DFT results

DFT (r2SCAN) gives Si_N in GaAl₇N₈ (gallium aluminum nitride) (space group Cm) (an ordered alloy, on the 2a site with 3 Al + 1 Ga neighbours at a mean 1.91 Å) (remark: this charge state isn't settled) a nearest-neighbour Si–N distance, charge state +5 of 1.83 Å, an off-center distance of the Si dopant, charge state +5 of 1.61 Å, a nearest-neighbour Si–Ga distance, charge state +2 of 2.32 Å, an off-center distance of the Si dopant, charge state +2 of 0.15 Å, a nearest-neighbour Si–Al distance, charge state +1 of 2.27 Å and an off-center distance of the Si dopant, charge state +1 of 0.10 Å.